Calculated properties

1. Zr3C2O in No. 12, F replacing O, 1 in every 6 substituted: r2SCAN+rVV10 substitution energy 1.30 eV
2. wurtzite-stannite Cu2CdSiS4, Sn replacing Cu, 1 in every 8 substituted: r2SCAN+D3(BJ) (remark: doubtful: the cells may be in different spin or electronic states, so their differences needn't come from the stated change) calculated width of the largest electronic gap close to EF 1.269 eV, calculated HOMO-LUMO energy gap ΔEHL 0.000 eV; vs experiment: undoped Cu2CdSiS4 (wurtz-stannite, Pmn21): band gap 2.45 eV (300 K, indirect)
3. GeSi4C2 in No. 8, Al replacing Si (site 5 of 8), 1 in every 24 substituted: GFN1-xTB (tight binding) density of electronic states g(E) within roughly 0.4 eV on either side of the Fermi level 0.230 states/eV per atom
4. Fr2HCl in No. 166, (11-20) facet, t_film = 14.2 Å: HSEsol EA 0.83 eV
5. ScPtIn2 in Cmcm, Ag substituting for In, 1 in 16: r2SCAN substitution energy 0.60 eV
6. CaRe2O8 (calcium perrhenate) in No. 12: PET-OMAD-S+D3(BJ) (machine-learned potential) mean atomic volume 15.2 Å3/atom
7. PbCdS2 in P1, Al substituting for Cd (site 3 of 3), 1 in 6: HSE06 calculated width of the largest electronic gap close to EF 1.491 eV, calculated HOMO-LUMO energy gap ΔEHL 0.000 eV
8. HfZrSSe3, neutral Zr vacancy in a sheet, 48-site supercell: PBEsol (remark: doubtful) EA 5.02 eV
9. Rh3GeBi2 in No. 8: r2SCAN density of electronic states g(E) within roughly 0.4 eV on either side of the Fermi level 0.507 states/eV per atom
10. LaAuS2 in No. 57, neutral S interstitial, 32-atom cell, chemical potentials of the pure elements: r2SCAN+D3(BJ)-ATM formation energy E_f 1.24 eV
11. Sc2IrPtIn4 in Amm2, neutral In vacancy (12-fold site), 24-atom cell: r2SCAN avg. 1NN radial relaxation around the defect (+ outward, − inward) -0.062 Å, largest host-atom relaxation distance 0.243 Å
12. LaTi2Ir2 in No. 139, neutral Ir on the Ti site, 25-atom cell, chemical potentials of the pure elements: BEEF-vdW (remark: doubtful: it includes the strain energy of another functional's geometry) formation energy E_f 0.65 eV
13. Sr3Pd2Ge4, (110) film, about 8 Å thick (on the ordered crystal's own axes): vdW-DF3-opt2 density of electronic states g(E) within roughly 0.2 eV on either side of the Fermi level 0.622 states/eV per atom
14. Hf2Zn in No. 139, (100) facet, t_film = 9.6 Å: r2SCAN density of electronic states g(E) within roughly 0.2 eV on either side of the Fermi level 0.785 states/eV per atom
15. TiPt2Ga in Pmmn, neutral Ti-on-Pt antisite, 32-atom cell, from the pure elements: PET-OMat-S (machine-learned potential) formation energy E_f 1.13 eV
16. HfZr2STe5 in Cm: HSE06+D3(BJ) (remark: doubtful: it includes the strain energy of another functional's geometry) formation energy from the elements -1.13 eV per atom